Computed values

- ZrWSe2Te2 [P2/m]: DFT (PBEsol) density 7.999 g/cm3, mean nearest-neighbor separation 2.641 angstrom, a-axis lattice constant 6.160 angstrom, b-axis lattice constant 3.512 angstrom, unit-cell parameter c 6.605 angstrom, ∠(a, c) of the conventional cell 91.36 °
- CuAu-ordered GaAs0.5P0.5, -4.5% biaxial strain in the (001) plane, other dimensions held: PBE+D3(BJ) average electron effective mass 0.33 m₀